{"formula": "rock-salt sodium hydride", "xc": "AM05", "conduction-band effective mass [m_e]": 0.47}
{"formula": "La2LuNbO7", "sg": "Ama2", "xc": "MACE-MPA-0 (machine-learned potential)", "E_f [eV/atom]": -3.48}